## Ti3Al (P63/mmc), (10-10) surface, 9.9 Å film
DFT-PBEsol results
computed band gap: 0.00 eV
expt.: bulk Ti3Al (P63/mmc): band gap 0 eV (metallic, no gap)

## orthorhombic Cu3ZnAl2(001) surface (Imma), slab thickness = 12.5 Å
DFT-HSE06 results
computed band gap: 0.00 eV